Calculated properties

We ran HSE06+D3(BJ) on a hafnium-for-gallium substitution (site 2 of 2) in γ-GaSe [R3m, #160] (1 in 14) (remark: doubtful: it includes the strain energy of another functional's geometry) and found that its energy of substitution is 1.20 eV.
We ran HSE06 hybrid DFT on Ni substituting for Co in Sc3Co2Ga [P4/mmm] (1 in 8) (remark: doubtful) and found that its energy of substitution is -0.14 eV.
When a silicon-for-tin substitution in SnTi2 [P63/mmc, #194] (1 in 12) is calculated with SG4 (remark: doubtful: it includes the strain energy of another functional's geometry), the energy of substitution is -0.61 eV.
When an aluminum-for-zinc substitution in AuC2Ti4Zn [P-6m2, #187] (1 in 4) is calculated with SevenNet-0 (machine-learned potential), the energy of substitution is -0.36 eV.
We ran SOGGA on an arsenic-for-tellurium substitution (next to 2 Pb and 4 Sn) in PbSn3Te4 [Cmmm, #65] (1 in 16) and found that its energy of substitution is 0.65 eV.
When a boron-for-carbon substitution in CGe4Si4Sn [I-4m2, #119] (1 in 5) is calculated with r2SCAN+SOC, the energy of substitution is -1.28 eV.
We ran r2SCAN meta-GGA on a copper-for-cadmium substitution in CdMg2Te4Zn [Amm2, #38] (1 in 4) and found that its energy of substitution is 1.64 eV.
When a copper-for-silver substitution in Ag2S6TeV3 [P-62m, #189] (1 in 6) is calculated with DFT (PBEsol), the energy of substitution is 0.37 eV.
When a cobalt-for-rhodium substitution (12-fold site) in LaRh9Sc2 [C2/m, #12] (1 in 27) is calculated with N12 (remark: doubtful: it includes the strain energy of another functional's geometry), the energy of substitution is 0.38 eV.
We ran r2SCAN meta-GGA on a silicon-for-gallium substitution in Ag2Ca4GaIn [R-3m, #166] (1 in 4) and found that its energy of substitution is -0.08 eV.
When a chromium-for-nickel substitution in L10 NiPt (1 in 16) is calculated with DFT (PBEsol), the energy of substitution is -0.48 eV.
We ran DFT-LDA on a gold-for-copper substitution (4-fold site) in AgAs4Cu3Sr2 [C222, #21] (1 in 9) (remark: doubtful: it includes the strain energy of another functional's geometry) and found that its energy of substitution is -0.18 eV.
We ran DFT (PBEsol) on an oxygen-for-nitrogen substitution (site 2 of 4) in N4Si2Sn [Cc, #9] (1 in 16) and found that its energy of substitution is -1.14 eV.
When a copper-for-nickel substitution in NiPRh [P4/nmm, #129] (1 in 8) is calculated with r2SCAN+rVV10 (remark: doubtful), the energy of substitution is 1.12 eV.
We ran HSE06 hybrid DFT on a niobium-for-titanium substitution in AsCTi2 [R-3m, #166] (1 in 14) (remark: doubtful: it includes the strain energy of another functional's geometry) and found that its energy of substitution is 0.48 eV.
When a gallium-for-zinc substitution in Al2Cu2Zn [P2/c, #13] (1 in 6) is calculated with r2SCAN+D3(BJ) (remark: doubtful: it includes the strain energy of another functional's geometry), the energy of substitution is -0.10 eV.
When Cu substituting for Mn in Cu2Sb-type MnAlGe [P4/nmm] (1 in 8) is calculated with r2SCAN meta-GGA, the energy of substitution is 0.78 eV.
We ran MS0 on a calcium-for-yttrium substitution in Mg2Pd3Y [P4/mmm, #123] (1 in 4) (remark: doubtful: it includes the strain energy of another functional's geometry) and found that its energy of substitution is 0.67 eV.
When a bismuth-for-antimony substitution (4-fold site) in GeNi4Sb3Y2 [P-4m2, #115] (1 in 12) is calculated with DFT (PBEsol), the energy of substitution is 0.99 eV.
When a platinum-for-gold substitution in AuCo4Ti [F-43m, #216] (1 in 4) is calculated with r2SCAN meta-GGA (remark: doubtful), the energy of substitution is -0.89 eV.
We ran DFT (PBEsol) on an indium-for-cadmium substitution (site 6 of 6) in CdS [Cm, #8] (1 in 18) (remark: doubtful) and found that its energy of substitution is 0.77 eV.
When a silver-for-indium substitution (8-fold site) in BiIn10Sn4 [I4/m, #87] (1 in 20) is calculated with r2SCAN+SOC, the energy of substitution is 0.19 eV.
When an oxygen-for-sulfur substitution (site 4 of 7) in In8S7Se [Pm, #6] (1 in 14) is calculated with MACE-MPA-0+D3(BJ) (machine-learned potential) (remark: doubtful: it relaxed to a cell whose proportions differ from the given one's by over 8%), the energy of substitution is -1.04 eV.
We ran OFR2 on an iodine-for-tellurium substitution (site 3 of 3) in MoSeTe3Zr [P3m1, #156] (1 in 12) (remark: doubtful: it includes the strain energy of another functional's geometry) and found that its energy of substitution is -0.64 eV.
When a gallium-for-antimony substitution (4-fold site) in Ag4BiSb3Sr2 [C222, #21] (1 in 9) is calculated with HSE06 hybrid DFT (remark: doubtful: it includes the strain energy of another functional's geometry), the energy of substitution is 0.42 eV.
When Ga substituting for In in Ag5In [R32] (1 in 4) is calculated with r2SCAN meta-GGA, the energy of substitution is 0.28 eV.
When Bi substituting for Mo in γ-MoC [P-6m2] (1 in 18) is calculated with DFT-LDA (remark: doubtful: it includes the strain energy of another functional's geometry), the energy of substitution is 8.08 eV.
We ran AM05 on Zr substituting for Ti in TiPtSi [Pnma] (1 in 8) (remark: doubtful: it includes the strain energy of another functional's geometry) and found that its energy of substitution is -0.34 eV.
When Sb substituting for Te (site 3 of 4) in Cd3SeTe2 [Cm] (1 in 12) is calculated with r2SCAN meta-GGA, the energy of substitution is 1.83 eV.
We ran DFT (PBEsol) on an yttrium-for-neptunium substitution in rock-salt NNp (1 in 16) and found that its energy of substitution is -1.32 eV.
We ran DFT (PBEsol) on a rhodium-for-iridium substitution in A15 IrTi3 (1 in 8) and found that its energy of substitution is 0.58 eV.
When I substituting for Te in V2Te [P4/nmm] (1 in 8) is calculated with r2SCAN+D3(BJ), the energy of substitution is 0.67 eV.